Calculated properties

a-SiO2/largely crystalline HfO2 stack with a dipole layer of 75% Ag/25% Be oxide | r2SCAN with HSE06's opening (remark: a learned potential made the glass) | theoretical bandgap (slab calculation): 3.265 eV
amorphous SiO2/largely crystalline HfO2 with an oxide layer of 75% P and 25% Al | r2SCAN with HSE06's opening (remark: a learned potential made the glass) | theoretical bandgap (slab calculation): 4.872 eV
amorphous SiO2/largely crystalline HfO2 with an oxide layer of 75% Cs and 25% Mg | r2SCAN with HSE06's opening (remark: a learned potential made the glass) | theoretical bandgap (slab calculation): 4.074 eV
amorphous SiO2/largely crystalline HfO2 with an oxide layer of 50% P and 50% Y | r2SCAN with HSE06's opening (remark: a learned potential made the glass) | theoretical bandgap (slab calculation): 4.887 eV
a-SiO2/largely crystalline HfO2 stack with a dipole layer of 75% Sr/25% Al oxide | r2SCAN with HSE06's opening (remark: a learned potential made the glass) | theoretical bandgap (slab calculation): 4.730 eV
a-SiO2/largely crystalline HfO2 stack with a dipole layer of 50% B/50% Sc oxide | r2SCAN with HSE06's opening (remark: a learned potential made the glass) | theoretical bandgap (slab calculation): 4.979 eV
a-SiO2/predominantly crystalline HfO2 with an oxide dipole layer of Ge | r2SCAN with HSE06's opening (remark: a learned potential made the glass) | theoretical bandgap (slab calculation): 4.738 eV
amorphous SiO2/largely crystalline HfO2 with an oxide layer of 75% P and 25% Zr | r2SCAN with HSE06's opening (remark: a learned potential made the glass) | theoretical bandgap (slab calculation): 4.783 eV
a-SiO2/largely crystalline HfO2 stack with a dipole layer of 75% Yb/25% Be oxide | r2SCAN with HSE06's opening (remark: a learned potential made the glass; 4f levels left out) | theoretical bandgap (slab calculation): 4.902 eV
a-SiO2/largely crystalline HfO2 stack with a dipole layer of 75% Gd/25% Mg oxide | r2SCAN with HSE06's opening (remark: a learned potential made the glass; 4f levels left out) | theoretical bandgap (slab calculation): 4.996 eV
a-SiO2/largely crystalline HfO2 stack with a dipole layer of 75% C/25% Al oxide | r2SCAN with HSE06's opening (remark: a learned potential made the glass) | theoretical bandgap (slab calculation): 4.698 eV
a-SiO2/largely crystalline HfO2 stack with a dipole layer of 50% Ce/50% Dy oxide | r2SCAN with HSE06's opening (remark: a learned potential made the glass; 4f levels left out) | theoretical bandgap (slab calculation): 2.758 eV
a-SiO2/largely crystalline HfO2 stack with a dipole layer of 75% P/25% Pr oxide | r2SCAN with HSE06's opening (remark: a learned potential made the glass; 4f levels left out) | theoretical bandgap (slab calculation): 4.774 eV
amorphous SiO2/predominantly crystalline HfO2 with an oxide layer of cerium at 10.9×10¹⁴ cations/cm² | r2SCAN with HSE06's opening (remark: a learned potential made the glass; this method failed its lab check) | theoretical bandgap (slab calculation): 2.596 eV
a-SiO2/largely crystalline HfO2 stack with a dipole layer of 75% Ge/25% Ti oxide | r2SCAN with HSE06's opening (remark: a learned potential made the glass) | theoretical bandgap (slab calculation): 4.497 eV
amorphous SiO2/largely crystalline HfO2 with an oxide layer of 75% Ba and 25% Nb | r2SCAN with HSE06's opening (remark: a learned potential made the glass) | theoretical bandgap (slab calculation): 4.556 eV
a-SiO2/largely crystalline HfO2 stack with a dipole layer of 50% C/50% Y oxide | r2SCAN with HSE06's opening (remark: a learned potential made the glass) | theoretical bandgap (slab calculation): 5.016 eV
amorphous SiO2/largely crystalline HfO2 with an oxide layer of 75% Cs and 25% Ga | r2SCAN with HSE06's opening (remark: a learned potential made the glass) | theoretical bandgap (slab calculation): 3.996 eV
amorphous SiO2/largely crystalline HfO2 with a layer of La-Lu oxide containing 50% La and 50% Lu at a coverage of 10.9×10¹⁴ cations/cm² | r2SCAN with HSE06's opening (remark: a learned potential made the glass; this method failed its lab check) | theoretical bandgap (slab calculation): 4.886 eV
a-SiO2/largely crystalline HfO2 stack with a dipole layer of 75% Y/25% Gd oxide | r2SCAN with HSE06's opening (remark: a learned potential made the glass; 4f levels left out) | theoretical bandgap (slab calculation): 5.095 eV
amorphous SiO2/largely crystalline HfO2 with an oxide layer of 50% Ta and 50% Zr, at 10.9×10¹⁴ cations/cm² | r2SCAN with HSE06's opening (remark: a learned potential made the glass; this method failed its lab check) | theoretical bandgap (slab calculation): 4.857 eV
a-SiO2/largely crystalline HfO2 stack with a dipole layer of 75% Sc/25% Mg oxide | r2SCAN with HSE06's opening (remark: a learned potential made the glass) | theoretical bandgap (slab calculation): 4.926 eV
a-SiO2/largely crystalline HfO2 stack with a dipole layer of 75% Gd/25% B oxide | r2SCAN with HSE06's opening (remark: a learned potential made the glass; 4f levels left out) | theoretical bandgap (slab calculation): 4.929 eV
a-SiO2/largely crystalline HfO2 stack with a dipole layer of 75% Ac/25% Pb oxide | r2SCAN with HSE06's opening (remark: a learned potential made the glass) | theoretical bandgap (slab calculation): 4.533 eV
amorphous SiO2/largely crystalline HfO2 with a layer of Mg-Tm oxide containing 50% Mg and 50% Tm at a coverage of 3.6×10¹⁴ cations/cm² | r2SCAN with HSE06's opening (remark: a learned potential made the glass; this method failed its lab check; 4f levels left out) | theoretical bandgap (slab calculation): 4.978 eV
amorphous SiO2/largely crystalline HfO2 with an oxide layer of 50% P and 50% Yb, at 3.6×10¹⁴ cations/cm² | r2SCAN with HSE06's opening (remark: a learned potential made the glass; this method failed its lab check; 4f levels left out) | theoretical bandgap (slab calculation): 4.908 eV
amorphous SiO2/largely crystalline HfO2 with an oxide layer of 50% Ge and 50% Lu | r2SCAN with HSE06's opening (remark: a learned potential made the glass) | theoretical bandgap (slab calculation): 4.771 eV
a-SiO2/largely crystalline HfO2 stack with a dipole layer of 75% P/25% Nb oxide | r2SCAN with HSE06's opening (remark: a learned potential made the glass) | theoretical bandgap (slab calculation): 4.174 eV
a-SiO2/largely crystalline HfO2 stack with a dipole layer of 50% Ca/50% Sm oxide | r2SCAN with HSE06's opening (remark: a learned potential made the glass; 4f levels left out) | theoretical bandgap (slab calculation): 4.890 eV
a-SiO2/largely crystalline HfO2 stack with a dipole layer of 50% Ba/50% Ca oxide | r2SCAN with HSE06's opening (remark: a learned potential made the glass) | theoretical bandgap (slab calculation): 4.837 eV
amorphous SiO2/largely crystalline HfO2 with an oxide layer of 50% Pa and 50% Ti, at 3.6×10¹⁴ cations/cm² | r2SCAN with HSE06's opening (remark: a learned potential made the glass; this method failed its lab check) | theoretical bandgap (slab calculation): 4.368 eV
amorphous SiO2/largely crystalline HfO2 with an oxide layer of 50% Li and 50% P | r2SCAN with HSE06's opening (remark: a learned potential made the glass) | theoretical bandgap (slab calculation): 4.846 eV